DFT results

Sc3In2N5 [Immm] by PET-OMat-S (machine-learned potential) → formation enthalpy -1.04 eV/atom
NbS2Te2W [Cm], two-dimensional crystal, 1L by PET-OMAD-S (machine-learned potential) (remark: doubtful: it includes the strain energy of another functional's geometry) → formation enthalpy -0.59 eV/atom
HfMn2Nb4P4Ti [Pm] by r2SCAN+rVV10 (remark: doubtful: it includes the strain energy of another functional's geometry) → formation enthalpy -0.88 eV/atom
AlAs3In2 [P3m1] by DFT-PBE (remark: doubtful: it includes the strain energy of another functional's geometry) → formation enthalpy -0.29 eV/atom
NbTi3Zr2 [P-6m2] by DFT (LDA) (remark: doubtful: it includes the strain energy of another functional's geometry) → formation enthalpy 0.13 eV/atom
I2Pd5Sc [I4/mmm] by DFT (LDA) → formation enthalpy -0.69 eV/atom
PdPtTe2 [R3m] by rev-vdW-DF2 (remark: doubtful) → formation enthalpy -0.29 eV/atom
Al3As4Ga3P2 [Cm] by r2SCAN+D3(BJ) (remark: doubtful: it includes the strain energy of another functional's geometry) → formation enthalpy -0.54 eV/atom